With r2SCAN+rVV10, we obtain for Mo(C6H6)2 adsorbed on a bare RuO2(110) slab (0.85 intact molecules per nm²) (remark: partly dissociated, with a bond stretched by over 18%; the slab's magnetism is unchecked; the slab's magnetism is probably much exaggerated; at best metastable, as a reacted form is lower in r2SCAN+rVV10) a magnitude of the adsorbate's Hirshfeld spin moment of 0.27 μB.